Calculated properties

KLaTh2Te4(0001) surface (R-3m, #166)
functional: DFT (PBEsol)
specific surface energy: 0.38 J/m^2